Simulation summary

body-centered cubic molybdenum(111) surface (film 4.6 angstroms in thickness) was studied in PBE, where its surface formation energy equals 2.99 J/m^2. Measurements on Mo (Im-3m) find a mean surface energy of 2.6 J/m². Within PET-MAD-S 1.6 (machine-learned potential), the (10-10) surface of wurtzite AlP (space group P63mc) (6.7 Å film) is found to have a surface formation energy of 0.86 J/m^2. Within PET-OMAD-S (machine-learned potential), the (11-20) surface of TaNbC2 (space group R-3m) (7.9 Å film) is found to have a surface formation energy of 3.35 J/m^2. The (11-20) surface of CSi3 (space group P3m1) (5.1 Å film) was studied in PBEsol, where its surface formation energy equals 0.99 J/m^2. The (110) surface of Ti2MoAl (space group Fm-3m) (8.9 Å film) was studied in PET-OMat-S (machine-learned potential), where its surface formation energy equals 1.99 J/m^2. hexagonal trisodium bismuthide(0001) surface (space group No. 194) (film 8.4 angstroms in thickness) was studied in r²SCAN, where its surface formation energy equals 0.38 J/m^2. titanium(110) surface (space group No. 225) (film 4.3 angstroms in thickness) was studied in r²SCAN, where its surface formation energy equals 2.00 J/m^2. Experimentally, Ti (P63/mmc) has a mean surface energy of 1.7 J/m². Within MACE-MPA-0 (machine-learned potential), Cu2CdSn(11-20) surface (space group No. 187) (film 6.3 angstroms in thickness) is found to have a surface formation energy of 0.68 J/m^2. Within PET-OMat-S (machine-learned potential), the (100) surface of CaMoS2Cl (space group I-4m2) (5.7 Å film) is found to have a surface formation energy of 0.53 J/m^2. ordered Cd0.75Zn0.25Se(010) surface (space group No. 8) (film 10.5 angstroms in thickness) was studied in PET-OMAD-S+D3(BJ) (machine-learned potential), where its surface formation energy equals 0.53 J/m^2. Within PBEsol+D3(BJ), the (110) surface of AlN (space group F-43m) (7.7 Å film) (remark: doubtful: it includes the strain energy of another functional's geometry) is found to have a surface formation energy of 2.86 J/m^2. Within r²SCAN, TiMoGe2Si2(110) surface (space group No. 22) (film 8.4 angstroms in thickness) (remark: doubtful: it includes the strain energy of another functional's geometry) is found to have a surface formation energy of 2.00 J/m^2. Within PBEsol, dicopper tin trisulfide(010) surface (space group No. 9) (film 17.2 angstroms in thickness) is found to have a surface formation energy of 0.50 J/m^2. Within MACE-MPA-0+D3(BJ) (machine-learned potential), wurtzite indium monoarsenide(11-20) surface (film 8.7 angstroms in thickness) is found to have a surface formation energy of 0.61 J/m^2. Experiment gives InAs (F-43m) a surface energy of 0.43 J/m² (single crystal, (110) face, indentation). Within revPBE, NiSiAs(110) surface (space group No. 216) (film 7.9 angstroms in thickness) (remark: doubtful: it includes the strain energy of another functional's geometry) is found to have a surface formation energy of 0.55 J/m^2. Within PBEsol+D3, the (11-20) surface of GeSi3C3Sn (space group P3m1) (5.1 Å film) (remark: doubtful: it includes the strain energy of another functional's geometry) is found to have a surface formation energy of 1.45 J/m^2. SrPd2As2(100) surface (space group No. 139) (film 8.7 angstroms in thickness) was studied in optB88-vdW, where its surface formation energy equals 0.88 J/m^2. The (11-20) surface of Cd2SSe (space group R-3m) (4.0 Å film) was studied in LDA (remark: doubtful: it includes the strain energy of another functional's geometry), where its surface formation energy equals 0.62 J/m^2. anti-rutile dititanium nitride(001) surface (film 6.0 angstroms in thickness) was studied in PET-MAD-S 1.6 (machine-learned potential), where its surface formation energy equals 2.94 J/m^2. Within LDA, In2Al5(100) surface (space group No. 12) (film 8.9 angstroms in thickness) is found to have a surface formation energy of 0.94 J/m^2. Within PET-OMat-S (machine-learned potential), ordered AlAs0.2Sb0.8(11-20) surface (space group No. 160) (film 8.6 angstroms in thickness) is found to have a surface formation energy of 0.53 J/m^2. Within r²SCAN, the (110) surface of RhNiAl2 (space group P4/mmm) (4.1 Å film) is found to have a surface formation energy of 1.92 J/m^2. CuSc(010) surface (space group No. 63) (film 9.9 angstroms in thickness) was studied in PET-OMAD-S (machine-learned potential), where its surface formation energy equals 1.10 J/m^2. L12 Zr3Al(111) surface (film 5.1 angstroms in thickness) was studied in WC (remark: doubtful: it includes the strain energy of another functional's geometry), where its surface formation energy equals 1.81 J/m^2.